{"compound": "AlAsMn2 (100)", "space_group": "P21", "system": "9.4 Å slab", "method": "r²SCAN", "remark": "doubtful: it includes the strain energy of another functional's geometry", "surface energy per unit area [J/m^2]": 1.09}
{"compound": "Ni2GaAl", "space_group": "Fm-3m", "system": "(110) surface, 4.1 Å film", "method": "WC", "remark": "doubtful: it includes the strain energy of another functional's geometry", "surface energy per unit area [J/m^2]": 1.74}
{"compound": "Cd3SSeTe (010)", "space_group": "Cm", "system": "6.6 Å slab", "method": "LDA", "remark": "doubtful: it includes the strain energy of another functional's geometry", "surface energy per unit area [J/m^2]": 0.42}
{"compound": "nickel diarsenide (001)", "space_group": "C2/c", "system": "7.9 Å slab", "method": "GGA-PBE", "remark": "doubtful: it includes the strain energy of another functional's geometry", "surface energy per unit area [J/m^2]": 0.90}
{"compound": "InBPAs", "space_group": "P3m1", "system": "(11-20) surface, 3.7 Å film", "method": "GGA-PBEsol", "surface energy per unit area [J/m^2]": 0.35}
{"compound": "CdNa2Si (110)", "space_group": "F-43m", "system": "9.9 Å slab", "method": "GGA-PBE", "surface energy per unit area [J/m^2]": 0.34}
{"compound": "magnesium metagermanate ilmenite (0001)", "system": "13.8 Å slab", "method": "rigid-ion Morse (force field)", "surface energy per unit area [J/m^2]": 1.22}
{"compound": "vacancy-ordered double perovskite rubidium hexachlorotitanate(IV)", "system": "(111)-oriented surface, 11.4 Å slab", "method": "GGA-PBEsol", "surface energy per unit area [J/m^2]": 0.07}